compound  symmetry  functional  result
TmAgSn  P63mc, No. 186  r2SCAN  Tm 5d PDOS at EF (states/eV/Tm atom) 0.23; Ag 4d PDOS at EF (states/eV/Ag atom) 0.026; Sn 5s PDOS at EF (states/eV/Sn atom) 0.004; Sn 5p PDOS at EF (states/eV/Sn atom) 0.078
CuHF3  P21/c  r2SCAN  formation energy per atom -1.73 eV per atom
SrLaMnN4  P21/m, No. 11  r2SCAN  electron band mass 1.70 mₑ
Fr4NaCl5  R-3m  r2SCAN+rVV10  effective mass of holes in the a–b plane 27 mₑ; c-axis hole mass mh,c 22 mₑ
LiMnPaS4  Imma  r2SCAN  formation energy per atom -1.54 eV per atom
CsLiUBr6  P-31c, No. 163  HSE06  highest U on-site moment magnitude within atom-centered spheres 1.94 Bohr magnetons
La8SnAs5  I-4, No. 82  r2SCAN+rVV10  DOS(EF) (with SOC) 0.82 per eV per atom
ordered Ag3Ga0.5Al0.5  P4/mmm, No. 123  r2SCAN  Drude plasma frequency 7.95 eV; rms Fermi velocity ⟨v_F²⟩^(1/2) 11.9 ×10⁵ m/s; interconnect figure of merit ρλ 9.58 ×10⁻¹⁶ Ω m²; minimum plasma energy ħω_p 7.94 eV; maximum plasma energy ħω_p 7.95 eV; best-axis ρλ 9.42 ×10⁻¹⁶ Ω m²
AlTeS2  R-3m, No. 166  r2SCAN  resistivity–mean free path product along the worst axis 145 ×10⁻¹⁶ Ω m²
MgMnAu4Al2  R-3m  r2SCAN  DOS(EF) (with SOC) 0.26 per eV per atom
BaSrGeO4  P21/m, No. 11  HSE06  theoretical minimum direct band gap 5.49 eV; theoretical Eg^SOC 5.50 eV
Cr2P5O15  P2/c, No. 13  r2SCAN+U  Bader partial charge averaged over Cr sites 1.85 e; Bader partial charge averaged over P sites 3.89 e; Bader partial charge averaged over O sites -1.54 e
Ra3SrSe4  Cmmm, No. 65  HSE06  theoretical minimum direct band gap 2.98 eV; theoretical Eg^SOC 2.73 eV; theoretical minimum direct band gap with spin-orbit coupling 2.73 eV
Ti4Mo2Ge3C3  C2/c, No. 15  r2SCAN  main component Vzz of the EFG tensor at Mo 1.34 ×10²¹ V/m²; EFG asymmetry parameter η at the Mo site 0.48; modulus of the molybdenum nuclear quadrupole coupling e²Qq/h 0.711 MHz; max. NQR freq. (Mo) 0.205 MHz
LaIrSi  P4/nmm, No. 129  r2SCAN shifted to the HSE06 gap  theoretical absorption onset energy minus bandgap 0.20 eV; photon energy at which the direct absorption coefficient reaches 10 μm⁻¹ 0.86 eV; absorption coefficient at 589 nm from direct transitions 49 per μm; photovoltaic efficiency limit of a 0.5 μm film from direct optical transitions 11.2 %
Mn2V3Te8  C2/m, No. 12  r2SCAN+rVV10  formation energy per atom -0.45 eV per atom